| Compound | Symmetry | Method | Remark | Result |
|---|---|---|---|---|
| trigonal PbNb6Te8 | P-3 | r2SCAN+rVV10 | with most of the surface rearranged | degree of elongation of the equilibrium particle shape 1.15; flatness of the Wulff construction 1; dominant facet family's share of the equilibrium crystal shape (ECS) area 44 %; average surface energy γ_avg of the Wulff particle 0.81 J/m²; formation energy of a 5-nanometer particle -0.350 eV atom⁻¹; Wulff shape sphericity Ψ 0.93 |
| orthorhombic Sc4Sb3S | Cmmm | r2SCAN+rVV10 | - | degree of elongation of the equilibrium particle shape 1.1; flatness of the Wulff construction 1; dominant facet family's share of the equilibrium crystal shape (ECS) area 69 %; average surface energy γ_avg of the Wulff particle 0.67 J/m²; formation energy of a 5-nanometer particle -1.187 eV atom⁻¹; Wulff shape sphericity Ψ 0.81 |
| zircon-type ZrSiO4 | - | r²SCAN | - | degree of elongation of the equilibrium particle shape 1.44; flatness of the Wulff construction 1; dominant facet family's share of the equilibrium crystal shape (ECS) area 54 %; average surface energy γ_avg of the Wulff particle 1.31 J/m²; formation energy of a 5-nanometer particle -3.301 eV atom⁻¹; Wulff shape sphericity Ψ 0.89 |
| cubic MnGa4 | Im-3m | r²SCAN | with most of the surface rearranged | degree of elongation of the equilibrium particle shape 1; flatness of the Wulff construction 1; average surface energy γ_avg of the Wulff particle 1.157 J/m²; formation energy of a 5-nanometer particle 0.017 eV atom⁻¹ |
| hexagonal Sb2Te | P-3m1 | r2SCAN+D4 | - | degree of elongation of the equilibrium particle shape 1; flatness of the Wulff construction 2.33; dominant facet family's share of the equilibrium crystal shape (ECS) area 50 %; average surface energy γ_avg of the Wulff particle 0.30 J/m²; formation energy of a 5-nanometer particle 0.027 eV atom⁻¹; Wulff shape sphericity Ψ 0.79 |
| monoclinic AgHg2InSe4 | Cm | r2SCAN+rVV10 | - | degree of elongation of the equilibrium particle shape 1.35; flatness of the Wulff construction 1.04; dominant facet family's share of the equilibrium crystal shape (ECS) area 22 %; average surface energy γ_avg of the Wulff particle 0.357 J/m²; formation energy of a 5-nanometer particle -0.266 eV atom⁻¹; Wulff shape sphericity Ψ 0.94 |
| Fe14CoGa | Cmmm | r²SCAN | - | degree of elongation of the equilibrium particle shape 1.01; flatness of the Wulff construction 1.016; average surface energy γ_avg of the Wulff particle 2.47 J/m²; formation energy of a 5-nanometer particle 0.163 eV atom⁻¹; Wulff shape sphericity Ψ 0.97 |
| rhombohedral YScS2 | R-3m | r²SCAN | - | degree of elongation of the equilibrium particle shape 1; flatness of the Wulff construction 1; dominant facet family's share of the equilibrium crystal shape (ECS) area 100 %; average surface energy γ_avg of the Wulff particle 0.622 J/m²; formation energy of a 5-nanometer particle -2.061 eV atom⁻¹; Wulff shape sphericity Ψ 0.81 |